Computed values

## CdAsP (space group Pna21)
r2SCAN meta-GGA results
volume: 25.5 Å3/atom

## Ti3Te2 (space group I4/mmm)
optB86b-vdW results
volume: 21.6 Å3/atom

## ReTe8Se7O32 (space group P1)
r2SCAN meta-GGA results
remark: the magnetic order is undecided
net spin moment: 0.02 μB per atom

## Cu2VO3(AsO4) (space group P-1)
r2SCAN+U+rVV10 results
calculated band gap Eg: 2.18 eV

## Fe32O35 (space group P1)
r2SCAN+U results
ΔHf: -1.46 eV per atom

## AuInO2 (space group R-3m)
r2SCAN meta-GGA results
remark: no self-trapped carrier was found
energy gain upon hole self-trapping: 0.00 eV

## La2IrCu3 (space group Pmmn)
r2SCAN meta-GGA results
volume: 20.9 Å3/atom

## Nb4NiGa (space group P4/mcc), (210) facet, spin polarization neglected
r2SCAN meta-GGA results
surface energy σ: 2.62 J/m²

## calciotantite (CaTa4O11), copper substitutional on calcium (Cu(Ca))
r2SCAN, against HSE06's band edges results
depth of the donor charge transition level from the CBM: 4.21 eV
EA − EV: 2.59 eV
ionization energy of the deepest defect level, measured from the nearer band edge: 2.52 eV

## TbZnGe (space group P6_3/mmc)
r2SCAN meta-GGA results
remark: 4f moments left out
net spin moment: 0.00 μB per atom

## Ti3C2 (space group C2/m)
r2SCAN meta-GGA results
mass density: 4.61 g/cm^3
atomisation energy per atom: 6.68 eV per atom
density of states at the Fermi level: 0.502 per eV per atom

## RbSn3As3 (space group Pnma), (001) facet
r2SCAN meta-GGA results
remark: on (001), next to Rb and Sn
H2 dissociation barrier relative to the adsorbed molecule at the r2SCAN level: 1.55 eV
r2SCAN H2(g) dissociative chemisorption barrier: 1.492 eV
H2 dissociation TS energy (r2SCAN): 1.49 eV

## Nb3GaSi (space group Cmmm), (110) facet
r2SCAN meta-GGA results
surface energy σ: 2.40 J/m²

## Sc3Ga5O12 (space group Ia-3d)
r2SCAN meta-GGA results
mass density: 5.26 g/cm^3
energy above the convex hull of competing phases: 51 meV/atom
atomisation energy per atom: 5.72 eV per atom

## SrGaAlTe4 (space group P4/nbm), (100) surface
the study of adsorption in HSE06 (starting from r2SCAN+rVV10's structures) results
Ead of H using HSE06: 1.49 eV

## Ni8Ga (space group I4/mmm)
r2SCAN meta-GGA results
ΔHf: -0.10 eV per atom

## Pr2Mn4Co13 (space group R3m)
r2SCAN meta-GGA results
bulk modulus B0: 122 GPa

## GaCr4Te8 (space group F-43m)
HSE06 hybrid DFT results
calculated band gap Eg: 0.00 eV

## Cu3Au4In (space group I4/mmm)
r2SCAN meta-GGA results
net spin moment: 0.00 μB per atom

## NaGeSbTe3 (space group Cm)
r2SCAN+rVV10 results
mass density: 5.54 g/cm^3
energy above the convex hull of competing phases: 29 meV/atom
atomisation energy per atom: 2.92 eV per atom
experiment: Ge0.5Na0.5Sb0.5Te1.5 (alloy, cubic, Fm-3m): density 5.64 g/cm³ (X-ray density, metastable, quenched)

## Sm2Co5Ga2 (space group R-3m), (0001) surface, no spin
r2SCAN meta-GGA results
surface energy σ: 1.86 J/m²

## Ni2GeO4 (space group Fd-3m)
r2SCAN+U results
elongation of the equilibrium crystal habit: 1
equilibrium morphology flatness: 1
fractional area of the dominant set of symmetry-equivalent faces on the Wulff polyhedron: 42 %
sphericity of the Wulff shape: 0.965

## zinc-blende cobalt(II) oxide, (110) facet
the study of adsorption in HSE06 (starting from r2SCAN's structures) results
Ead of H using HSE06: 0.26 eV

## CrSnSe3 (space group R-3)
r2SCAN+rVV10 results
maximum magnetic moment on an individual atom: 2.98 Bohr magnetons
volume magnetization μ0M: 0.29 T
ferromagnetic stabilization energy relative to the lowest competing magnetic order: 7 meV per magnetic atom

## L11 PdAg (space group R-3m)
r2SCAN meta-GGA results
bulk modulus B0: 143 GPa

## anti-rutile dititanium nitride, (310) facet
r2SCAN meta-GGA results
electron work function: 4.07 eV

## Y5Ag2Si2 (space group Cmce)
r2SCAN meta-GGA results
mass density: 5.39 g/cm^3
atomisation energy per atom: 4.50 eV per atom
density of states at the Fermi level: 0.726 per eV per atom

## Tm6ReO12 (space group R-3)
r2SCAN meta-GGA results
rigidity modulus: 57 GPa
E: 154 GPa

## Y7Al2Te2 (space group Imm2), (010) facet
r2SCAN meta-GGA results
surface energy σ: 0.77 J/m²

## SrCaLaBiO6 (space group Pc)
r2SCAN+rVV10 results
volume: 14.7 Å3/atom

## Cu2InGaTe2Se2 (space group C2)
HSE06 with spin-orbit coupling where it matters, averaged at 300 K, over all directions results
HSE06 mean hole effective mass mh*: 0.40 mₑ

## LiTmW2O8 (space group P2/c), spin polarization neglected
r2SCAN meta-GGA results
mass density: 7.83 g/cm^3